r2SCAN+rVV10 predicts that Hf0.5Zr0.5O2:Pr (18.8 cat%) in the monoclinic P21/c phase with compensating V_O on 4.69% of sites (stress-free, one quasi-random Hf13Zr13Pr6O61 cell) has an average low-frequency dielectric constant at constant strain of 19.4, a smallest principal component of the clamped static dielectric tensor of 16.7, an intermediate principal static dielectric constant (strain-clamped) of 19.7 and a largest eigenvalue of the static dielectric tensor at fixed strain of 21.9.